Simulation summary

Within GGA-PBEsol, AgY2O4 (space group #139) (P = 8 GPa) is found to have a volume strain εV of -4.999 %.